DFT results

According to PBEsol, chalcopyrite cadmium germanium arsenide(110) surface (space group I-42d) (8.4 Å film) has a surface energy of 0.6 J/m².
At the PBE level, the (110) surface of zinc-blende InP (space group F-43m) (6.3 Å film) shows a surface energy of 0.6 J/m². Measurements on it find a surface energy of 0.86 J/m² ((110) face, fracture surface energy).
At the SevenNet-l3i5 (machine-learned potential) level, anti-CdCl2-type diyttrium carbide(11-20) surface (10.7 Å film) shows a surface energy of 1.1 J/m².
At the rigid-ion Morse (force field) level, ilmenite magnesium metastannate(11-20) surface (8.0 Å film) shows a surface energy of 1.9 J/m².
According to EAM (force field), B2 nickel monoaluminide(110) surface (10.2 Å film) has a surface energy of 1.9 J/m².
According to r2SCAN+D3(BJ), the (110) surface of Li2ClF (space group P4/mmm) (11.8 Å film) has a surface energy of 0.1 J/m².
At the WC level, orthorhombic TiNbO4(010) surface (space group Cmmm) (10.2 Å film) (remark: doubtful: it includes the strain energy of another functional's geometry) shows a surface energy of 0.7 J/m².
According to LDA, orthorhombic ZrGaH3(001) surface (space group Cmcm) (10.9 Å film) (remark: doubtful: it includes the strain energy of another functional's geometry) has a surface energy of 0.8 J/m².
At the r2SCAN+D3(BJ) level, the (11-20) surface of HgMg3S2Se2 (space group P3m1) (10.4 Å film) (remark: doubtful: it includes the strain energy of another functional's geometry) shows a surface energy of 0.6 J/m².
According to PBE, the (10-10) surface of MnBi (space group P63/mmc) (14.9 Å film) has a surface energy of 0.7 J/m².
At the MACE-MPA-0 (machine-learned potential) level, cubic niobium(110) surface (space group Im-3m) (18.5 Å film) shows a surface energy of 2.1 J/m². Experiment gives Nb (Im-3m) a mean surface energy of 2.21 J/m² (at melting point, in vacuum, zero creep).
According to PBE, the (100) surface of RuNi (space group C2/m) (12.5 Å film) (remark: doubtful: it includes the strain energy of another functional's geometry) has a surface energy of 2.4 J/m².
According to PET-OMat-S (machine-learned potential), the (001) surface of B20 NiSi (space group P213) (4.5 Å film) has a surface energy of 0.9 J/m².
According to PBE, the (110) surface of CrSi2 (space group I4/mmm) (10.9 Å film) (remark: doubtful) has a surface energy of 2.0 J/m².
At the PBEsol level, B2 ScAg(110) surface (14.6 Å film) (remark: doubtful: it includes the strain energy of another functional's geometry) shows a surface energy of 1.3 J/m².
At the MACE-MPA-0+D3(BJ) (machine-learned potential) level, trigonal Cd2PCl(11-20) surface (space group P3m1) (6.5 Å film) shows a surface energy of 0.3 J/m².
At the r2SCAN level, monoclinic PbSiGe2(010) surface (space group Cm) (10.5 Å film) (remark: doubtful: it includes the strain energy of another functional's geometry) shows a surface energy of 0.8 J/m².
According to MACE-MPA-0 (machine-learned potential), the (11-20) surface of Hf2CoAuSn2 (space group R3m) (6.6 Å film) has a surface energy of 1.4 J/m².
According to EAM (force field), the (110) surface of FeCo2Pd (space group P4mm) (5.6 Å film) has a surface energy of 1.8 J/m².
At the PBE level, a (001)-oriented surface of wilkmanite (trinickel tetraselenide) (10.5 Å film) (remark: doubtful: it includes the strain energy of another functional's geometry) shows a surface energy of 0.8 J/m².
According to MACE-MPA-0+D3(BJ) (machine-learned potential), monoclinic KLaC2O6(010) surface (space group Cm) (10.4 Å film) has a surface energy of 0.6 J/m².
At the PW91 level, monoclinic TiGeSi(001) surface (space group C2/c) (8.7 Å film) (remark: doubtful: it includes the strain energy of another functional's geometry) shows a surface energy of 1.7 J/m².
At the PBEsol level, the (11-20) surface of In2NAs (space group P3m1) (7.7 Å film) shows a surface energy of 0.3 J/m².
At the LDA level, tetragonal silicon diselenide(110) surface (space group I-42d) (10.6 Å film) (remark: doubtful: it includes the strain energy of another functional's geometry) shows a surface energy of 0.6 J/m².
According to SevenNet-l3i5 (machine-learned potential), orthorhombic manganese phosphide(001) surface (5.9 Å film) has a surface energy of 1.6 J/m².
At the PBE level, hexagonal Fe2SeTe(11-20) surface (space group P-6m2) (3.9 Å film) (remark: doubtful: it includes the strain energy of another functional's geometry) shows a surface energy of 0.6 J/m².
According to r2SCAN, orthorhombic VWN2(100) surface (space group Imm2) (5.6 Å film) has a surface energy of 2.9 J/m².
At the PBE level, tetragonal scandium niobate(001) surface (space group I41/a) (8.0 Å film) shows a surface energy of 0.6 J/m².
According to LDA, gamma-molybdenum monocarbide(11-20) surface (space group P-6m2) (10.2 Å film) (remark: doubtful: it includes the strain energy of another functional's geometry) has a surface energy of 3.8 J/m².
At the PBE level, orthorhombic HfZrN2(001) surface (space group Pmmn) (16.5 Å film) shows a surface energy of 2.0 J/m².
At the LDA level, wurtzite gallium antimonide(11-20) surface (space group P63mc) (8.5 Å film) shows a surface energy of 0.6 J/m².
At the SevenNet-0 (machine-learned potential) level, α-quartz silica(0001) surface (space group P3121) (7.4 Å film) shows a surface energy of 2.2 J/m². Experimentally, SiO2 (quartz, P3121) has a mean surface energy of 0.78 J/m² (powder).